First-principles data

Crystal & System & Method & Remark & Total energy of the corresponding bulk phase relative to the bulk m-phase (P21/c) [meV per cation] \\
\hline
Pca2_1 HfO$_{2}$ (001) slab in vacuum (2 cation layers) & polar axis ∥ c, H$_{2}$O coverage of 2 per 26 Å² cell on each face, face signs from as-cut P & r2SCAN+rVV10 & not checked against measurements & 44.8 \\
Pbcn ZrO$_{2}$ (101) slab in vacuum (8 cation layers) & indexing cell: 5.0 × 5.6 × 5.2 Å, adsorbates: none & one-shot HSE06 on r2SCAN+rVV10 orbitals and geometries & not checked against measurements & 108.6 \\
Pca2_1 Hf$_{0.5}$Zr$_{0.5}$O$_{2}$ (001) slab in vacuum (6 cation layers) & polar axis c, Hf and Zr in alternate planes, with 2 × (F⁻ added on the positive face and O replaced by F on the negative face) per 26 Å² cell, faces named by its polarization as cut & LDA on r2SCAN+rVV10 geometries & not checked against measurements & 43.9 \\